With DFT (r2SCAN), we obtain for Dy2CoGa8 (No. 123) a mean Bader basin volume V_Bader of Dy of 16.0 Å^3, a mean Bader basin volume V_Bader of Co of 14.0 Å^3 and a mean Bader basin volume V_Bader of Ga of 18.4 Å^3.

With DFT (r2SCAN), we obtain for SrPdS2 (No. 63) a mean Bader basin volume V_Bader of Sr of 19.4 Å^3, a mean Bader basin volume V_Bader of Pd of 20.2 Å^3 and a mean Bader basin volume V_Bader of S of 27.2 Å^3.

With DFT (r2SCAN), we obtain for SrPdSnGe2 (No. 107) a mean Bader basin volume V_Bader of Sr of 19.6 Å^3, a mean Bader basin volume V_Bader of Pd of 22.6 Å^3, a mean Bader basin volume V_Bader of Sn of 26.9 Å^3 and a mean Bader basin volume V_Bader of Ge of 22.1 Å^3.

With r2SCAN+rVV10, we obtain for Tl2PbSnCl6 (No. 14) a mean Bader basin volume V_Bader of Tl of 31.0 Å^3, a mean Bader basin volume V_Bader of Pb of 23.7 Å^3, a mean Bader basin volume V_Bader of Sn of 21.6 Å^3 and a mean Bader basin volume V_Bader of Cl of 32.4 Å^3.